Computed values

r2SCAN+rVV10 run on trigonal TeSe in No. 152 finished: E_form = -0.02 eV/atom
r2SCAN+rVV10 run on trigonal B2AsP(11-20) surface in No. 156 finished: surface energy per unit area = 1.63 J/m²
HSE06 run on monoclinic Bi3AsO6 in No. 12 finished: computed E_g^dir = 3.10 eV
r2SCAN run on tetragonal Sc3BiAs in No. 129 finished: elongation of the equilibrium crystal shape = 1.26, degree of flatness of the equilibrium particle shape = 1, weighted surface energy γ̄ (Wulff shape) = 0.76 J/m², nanoparticle formation energy (size 5 nm) = -0.846 eV/atom
r2SCAN+U run on monoclinic NiPtO3 in No. 14 finished: shear modulus G = 97 GPa, modulus of elasticity in tension = 253 GPa
HSE06 run on cubic FrAt in No. 221 finished: computed E_g^dir = 3.55 eV
r2SCAN run on rhombohedral Gd6Y6Mg3Al10Si6O48 in No. 148 finished: average volume per atom = 11.2 Å3/atom
r2SCAN+U run on orthorhombic Cr2O5 in No. 62 finished: site magnetic moment (max.) = 1.74 μB, magnetisation μ_0M = 0.00 T, Fermi-level spin polarization magnitude = 0.00 %, energy change from FM to the most stable non-FM ordering = -5 meV per magnetic atom
HSE06, as a correction to r2SCAN+rVV10 run on orthorhombic YBiO4(102) surface in No. 57 (remark: the crystal distorts in a learned potential) finished: HSE06 ionisation potential (IP) = 8.28 eV, HSE06 electron affinity of the most stable surface = 5.67 eV
r2SCAN run on Y2HfTa2Ge4 in P41 finished: magnetic moment = 0.00 Bohr magnetons per atom
r2SCAN+rVV10 run on cubic Sc2PdCu in No. 225, neutral V_{Cu} finished: net magnetic moment of the vacancy supercell relative to the pristine supercell = 0.00 μB
r2SCAN run on monoclinic RbY2Ti2TaO10 in No. 14 finished: shear modulus G = 46 GPa, modulus of elasticity in tension = 118 GPa
HSE06 run on K6Si2H5S4Cl in I4 finished: average volume per atom = 23.9 Å3/atom
r2SCAN run on In3GaO6 in Pna21, (120) surface finished: VBM depth below vacuum = 6.54 eV
r2SCAN run on orthorhombic Ti3Sn8GeO16 in No. 21 finished: magnetic moment = 0.00 Bohr magnetons per atom
r2SCAN+rVV10 run on rhombohedral CsDySe2 in No. 166 finished: shear modulus G = 25 GPa, modulus of elasticity in tension = 63 GPa
r2SCAN+rVV10 run on trigonal Hf2SeS3 in No. 164 finished: average volume per atom = 23.1 Å3/atom
r2SCAN run on monoclinic Mo2P(100) surface in No. 11 finished: surface energy per unit area = 2.22 J/m²
r2SCAN+U run on rhombohedral Ni3MoO6 in No. 146 finished: shear modulus G = 73 GPa, modulus of elasticity in tension = 191 GPa
r2SCAN+U run on hexagonal MoO3 in No. 173 finished: density = 3.99 g/cm³, signed distance to the hull of all other phases (positive above) = 8 meV per atom; vs measured: MoO3 (Pnma): density = 4.69 g/cm³ (298 K)
r2SCAN run on orthorhombic NaLaTi2O6 in No. 65 finished: high-frequency dielectric constant ε_∞ (r2SCAN) = 5.68
r2SCAN run on orthorhombic Zr3Ru4Al12 in No. 63 finished: average volume per atom = 15.8 Å3/atom
r2SCAN run on rhombohedral Na12BiNb3O16 in No. 160 finished: magnetic moment = 0.00 Bohr magnetons per atom
r2SCAN+rVV10 run on Ba2InAs2F in I-42d, (001) surface finished: surface energy per unit area = 0.61 J/m²
r2SCAN run on monoclinic CuZr2N2S2 in No. 10, spin polarisation off finished: average volume per atom = 15.5 Å3/atom
r2SCAN run on tetragonal NiCr7N8 in No. 123 finished: density = 6.28 g/cm³, signed distance to the hull of all other phases (positive above) = 62 meV per atom, atomisation energy per atom = 4.90 eV/atom, electronic DOS g(E_F) = 0.29 per eV per atom
HSE06 run on tetragonal Pt15MoS16 in No. 82 finished: computed VBM–CBM gap = 0.70 eV
HSE06 run on orthorhombic SrBeF4 in No. 63 finished: computed E_g^dir = 9.97 eV
r2SCAN run on cubic ScMg3 in No. 221 finished: magnetic moment = 0.00 Bohr magnetons per atom
r2SCAN run on tetragonal Fe3Pt5Si(113) surface in No. 123 finished: work function Φ = 4.97 eV
r2SCAN run on orthorhombic BaSrSmAgO5 in No. 26 (remark: 4f moments left out) finished: magnetic moment = 0.00 Bohr magnetons per atom
r2SCAN run on Ba4Nd2Cu5TaO14 in Pmm2, (010) surface finished: surface energy per unit area = 0.94 J/m²